DFT results

Crystal	Space group	Method	Remark	Energy of mixing from In2BiSe and In2BiS in the I41/amd structure [meV/atom]
In4Bi2SeS	No. 22	BEEF-vdW	doubtful: it includes the strain energy of another functional's geometry	1.507
In8Bi4Se3S	No. 21	PBEsol	doubtful: the cell and its end members may not have kept one structure	1.350